With r2SCAN, we obtain for a Ti-on-Nb substitution (Ti$_{Nb}$) in Nb$_{2}$Cr$_{3}$Fe (R$\bar{3}$m, rhombohedral) (on 1 of 8 sublattice sites) a lattice constant a of 4.797 Å, a lattice constant c of 12.34 Å, a mean distance from the doped site to its 16 nearest neighbours of 2.882 Å and a change in volume per atom of -0.542 %.

Calculations on a Na-on-Rb substitution (Na$_{Rb}$) (site 2 of 2) in Rb$_{2}$ThSnS$_{4}$ (P2/m, monoclinic) (on 1 of 8 sublattice sites) with r2SCAN yield a lattice constant a of 7.389 Å, a lattice constant b of 4.240 Å, a lattice constant c of 7.946 Å and a change in volume per atom of -0.631 %.

With r2SCAN, we obtain for a Bi-on-Nb substitution (Bi$_{Nb}$) in NbB$_{2}$ (P$\bar{3}$m1, trigonal) (on 1 of 18 sublattice sites) a lattice constant a of 3.104 Å, a lattice constant c of 3.400 Å, a mean distance from the doped site to its 12 nearest neighbours of 2.550 Å and a change in volume per atom of 2.450 %.

Calculations on a Zr-on-Mg substitution (Zr$_{Mg}$) in γ-Mg$_{2}$SiO$_{4}$ (on 1 of 8 sublattice sites) with HSE06 yield a lattice constant a of 8.204 Å, a mean distance from the doped site to its 6 nearest neighbours of 2.191 Å and a change in volume per atom of 5.463 %.

With r2SCAN, we obtain for Sc$_{3}$Ir$_{2}$Sn (P4/mmm, tetragonal) a lattice constant a of 3.146 Å, a lattice constant c of 11.40 Å, a density of 9.390 g/cm³, a mean distance to the nearest neighbour of 2.836 Å and a mean distance from Ir to its 13 nearest neighbours of 2.946 Å.

With r2SCAN, we obtain for Ge2Si5 (C2/m) a lattice constant a of 16.95 Å, a lattice constant b of 3.897 Å and a lattice constant c of 9.520 Å.

Calculations on ScMnRh$_{2}$ (Fm$\bar{3}$m, cubic) with PBEsol yield a lattice constant a of 6.175 Å, a density of 8.624 g/cm³, a mean distance to the nearest neighbour of 2.674 Å and a shortest distance between two atoms of 2.674 Å.

With r2SCAN, we obtain for a Bi-on-Ge substitution (Bi$_{Ge}$) (site 2 of 3) in BaSrGe$_{3}$ (C2/c, monoclinic) (on 1 of 18 sublattice sites) a lattice constant a of 4.892 Å, a lattice constant b of 28.78 Å, a lattice constant c of 4.200 Å, a mean distance from the doped site to its 3 nearest neighbours of 2.905 Å and a change in volume per atom of 3.154 %.

With r2SCAN, we obtain for a Se-on-Te substitution (Se$_{Te}$) (next to 1 Bi and 5 Sn) in Sn$_{4}$BiTe$_{5}$ (I4/m, tetragonal) (on 1 of 15 sublattice sites) a lattice constant a of 10.06 Å, a lattice constant c of 6.382 Å, a mean distance from the doped site to its 6 nearest neighbours of 3.091 Å and a change in volume per atom of -0.808 %.

With r2SCAN, we obtain for AgCu2Zn3 (P4/mmm) a lattice constant a of 2.836 Å, a lattice constant c of 10.06 Å, a density of 8.852 g/cm³, a mean distance to the nearest neighbour of 2.575 Å and a shortest distance between two atoms of 2.530 Å.

With PBEsol, we obtain for Zr substituting for Er in RbErO2 (R-3m) (1 in 7) a lattice constant a of 3.424 Å, a lattice constant c of 19.28 Å, a mean distance from the doped site to its 6 nearest neighbours of 2.144 Å and a change in volume per atom of -0.787 %.

With r2SCAN, we obtain for a Ge-on-As substitution (Ge$_{As}$) in ordered GaP$_{0.75}$As$_{0.25}$ (P222$_{1}$, orthorhombic) (on 1 of 4 sublattice sites) a lattice constant a of 5.495 Å, a lattice constant b of 11.07 Å, a lattice constant c of 5.489 Å, a mean distance from the doped site to its 4 nearest neighbours of 2.415 Å and a change in volume per atom of 0.102 %.

With r2SCAN, we obtain for a Ga-on-In substitution (Ga$_{In}$) (site 5 of 6) in In$_{6}$PAs$_{2}$Sb$_{3}$ (P1, triclinic) (on 1 of 12 sublattice sites) a lattice constant a of 4.426 Å, a lattice constant b of 7.690 Å, a lattice constant c of 11.73 Å, a mean distance from the doped site to its 4 nearest neighbours of 2.594 Å and a change in volume per atom of -1.729 %.

Calculations on CaGa$_{2}$Al (Pnma, orthorhombic) with r2SCAN yield a lattice constant a of 7.344 Å, a lattice constant b of 4.098 Å and a lattice constant c of 11.21 Å.

Calculations on Ga substituting for Zn in ilmenite-type ZnSiO3 (R-3) (1 in 8) with r2SCAN yield a lattice constant a of 4.750 Å, a lattice constant c of 14.03 Å, a mean distance from the doped site to its 3 nearest neighbours of 1.952 Å and a change in volume per atom of 1.914 %.

Calculations on Si substituting for Be in BeTe (F-43m) (1 in 27) with r2SCAN yield a lattice constant a of 5.693 Å, a mean distance from the doped site to its 4 nearest neighbours of 2.737 Å and a change in volume per atom of 1.853 %.